Calculated properties

We ran HSE06 on Ag on Ga's site in zinc-blende GaAs in F-43m (charge -1, spin 1/2, about C1 symmetry) (remark: sensitive to the k-mesh) and found that its combined contribution of all silver atoms to the net spin magnetisation is 0.14 electrons, its combined contribution of all arsenic atoms to the net spin magnetisation is 0.76 electrons and its combined contribution of all gallium atoms to the net spin magnetisation is 0.10 electrons.
When a silver-on-silicon substitution (Ag_Si) in 3C-silicon carbide in F4̄3m (3C structure, Q = 0, electron spin 3/2, defect symmetry roughly Td (-43m)) is calculated with HSE06, the combined contribution of all silver atoms to the net spin magnetisation is 0.45 electrons, the combined contribution of all carbon atoms to the net spin magnetisation is 2.37 electrons and the combined contribution of all silicon atoms to the net spin magnetisation is 0.18 electrons.
We ran PBEsol on HSE06 geometries on the silver–nitrogen complex (Ag_Zn–N_O) in wurtzite zinc oxide (defect charge +2, total spin 1, approximate point group Cs) and found that its combined contribution of all silver atoms to the net spin magnetisation is 0.17 electrons, its combined contribution of all nitrogen atoms to the net spin magnetisation is 0.93 electrons, its combined contribution of all oxygen atoms to the net spin magnetisation is 0.66 electrons and its combined contribution of all zinc atoms to the net spin magnetisation is 0.23 electrons.
When a silver-on-silicon substitution (Ag_Si) in β-silicon nitride in P6₃/m (defect charge -1, total spin 1, approximate point group Cs) is calculated with DD-PBE0 on HSE06 geometries, the combined contribution of all silver atoms to the net spin magnetisation is 0.64 electrons, the combined contribution of all nitrogen atoms to the net spin magnetisation is 1.31 electrons and the combined contribution of all silicon atoms to the net spin magnetisation is 0.06 electrons.